With B1WC, we obtain for trigonal SnAs4Se7 (space group #164) ([11-20] axis strained uniaxially by -1.2%) a computed smallest direct gap of 0.831 eV.
Calculations on hexagonal cobalt monoboride (space group #187) with r2SCAN yield a density of 7.076 g/cm³, a mean distance to the nearest neighbour of 2.021 Å, a lattice constant a of 2.748 Å, a lattice constant c of 2.503 Å and a mean distance from the Co site to its 6 nearest neighbours of 2.021 Å. Measurements on CoB (Pnma) find a density of 7.25 g/cm³ (291 K).
With GW (G0W0@r²SCAN), we obtain for cubic lithium orthoniobate (space group #217) a computed smallest direct gap of 6.334 eV and a median energy of the optical transitions of 11.08 eV.
Calculations on HfO2 (space group Pbcn) (+0.75% uniaxial strain along [001]) with GLLB-SC (remark: doubtful) yield a hole mass (harmonic mean over directions) of 2.018 m_e.
With r²SCAN+D3(BJ), we obtain for rhombohedral cadmium telluride (space group #166) a mean electron effective mass of 0.17 electron masses. In experiments on CdTe (F-43m), the electron mass is 0.11 m_e (298 K).
Calculations on orthorhombic Ga2AlN2P (space group #44) with MS2 (remark: doubtful: it includes the strain energy of another functional's geometry) yield a formation energy of -0.57 eV per atom.
Calculations on Zr3TiC2Sn2 (space group P3m1) (+2.4% uniaxial strain along [11-20]) with PBEsol yield a volume of 17.0 Å³ per atom.
Calculations on tetragonal Ga2AgNaSe4 (space group #121) with r2SCAN yield a computed smallest direct gap of 0.944 eV.
With rigid-ion Morse (force field), we obtain for pseudobrookite TiSc2O5 ((001) in-plane biaxial strain of +0.8%) a volume of 12.9 Å³ per atom.
Calculations on monoclinic C4H8N2O4 (space group #12) with DD-r²SCANH yield a computed band gap of 6.63 eV.
Calculations on monoclinic PbH4O2Br2 (space group #12) with LDA yield a computed smallest direct gap of 3.565 eV.
Calculations on monoclinic Mn3MoB4 (space group #6) with PET-OMat-S (machine-learned potential) yield a bulk modulus of 245 GPa.
Calculations on monoclinic Ba2C2Br (space group #15) with PBEsol yield a volume of 26.9 Å³ per atom.
With PBEsol, we obtain for Ni3In2Te2 (space group C2/m) (+1.5% biaxial strain in the (100) plane) a volume of 19.1 Å³ per atom.
With r2SCAN, we obtain for rhombohedral Al4CuCo2Ni (space group #166) a reflectance at 589 nm of 41.25 %, a refractive index at 589 nm of 2.382, an extinction coefficient at 589 nm of 2.186, a refractive index at 193 nm of 1.713 and an extinction coefficient at 193 nm of 2.480.
With r²SCAN+D3(BJ), we obtain for monoclinic MoWNbSe6 (space group #8) (at p = 1 GPa) a density of states within about 0.2 eV of the Fermi level of 0.388 states/eV per atom.
Calculations on tetragonal AlRb3F6 (space group #87) with PET-MAD-S 1.6 (machine-learned potential) yield a formation energy of -3.43 eV per atom.
With PBEsol, we obtain for high-pressure uranium trioxide (strained +3.6% in shear between [100] and [010]) a lowest optical phonon at the zone centre (negative if imaginary) of 64.28 cm⁻¹, a mean electronic relative permittivity of 6.814 and a long-wavelength refractive index (mean over directions) of 2.610.
With HSE06, we obtain for orthorhombic SnCuNiPd (space group #47) (strained +1.2% in shear between [001] and [010]) a computed band gap of 0.00 eV.
Calculations on monoclinic ZrCu2Tl2Se4 (space group #12) ((001) in-plane biaxial strain of +0.5%) with PET-MAD-S 1.6 (machine-learned potential) yield a volume of 23.8 Å³ per atom.
Calculations on Ti2MnIn (space group P4/mmm) (at 8 GPa) with r2SCAN yield a volume of 15.1 Å³ per atom.
Calculations on orthorhombic GaIn5P4Sb2 (space group #25) (+1.6% biaxial strain parallel to (010), zero out-of-plane strain) with r2SCAN yield a mean distance to the nearest neighbour of 2.621 Å, a shortest distance from P to its first shell of neighbours of 2.479 Å and a longest distance from P to its first shell of neighbours of 2.614 Å.
With MACE-MPA-0 (machine-learned potential), we obtain for rhombohedral Ti2SnSrO6 (space group #146) (remark: doubtful: it relaxed to a cell whose proportions differ from the given one's by over 8%) an elastic constant C44 of 9.71 GPa, a Poisson's ratio (Hill average) of 0.326, a longitudinal speed of sound in a polycrystal of 4.532 km/s, a transverse speed of sound in a polycrystal of 2.302 km/s and an elastic Debye temperature of 307.1 K.
With r²SCAN+rVV10, we obtain for TaW3Se8 (space group Imm2) a density of states within about 0.4 eV of the Fermi level of 0.254 states/eV per atom.